Ga on As's site near the interface of Al2O3 on In0.5Ga0.5As(110), 3.1 Å into the In0.5Ga0.5As from interface 1, the upper (110) face of In0.5Ga0.5As against Al2O3, at a site bonded to 2 Ga + 2 In; hybrid DFT (HSE06) (remark: one site in one model; one charge is only metastable; this method missed its lab check); (0/-2) charge transition level above the VBM of In0.5Ga0.5As 0.83 eV; (0/-2) charge transition level below the CBM of In0.5Ga0.5As -0.31 eV; 0/-2 CTL referenced to the VBM of amorphous Al2O3 4.91 eV; depth of the (0/-2) defect level below the conduction band edge of amorphous Al2O3 0.53 eV; (-1/-2) charge transition level above the VBM of In0.5Ga0.5As 0.75 eV; (-1/-2) charge transition level below the CBM of In0.5Ga0.5As -0.23 eV
near-interface P vacancy in a pseudomorphic In0.5Ga0.5As/InP(001) heterostructure, 5.2 Å from the interface 1 plane, in InP, coordinated to 4 In; TASK (remark: one site in one model; the same calculation in HSE06 missed its lab check); (+1/-1) charge transition level above the VBM of In0.5Ga0.5As 0.45 eV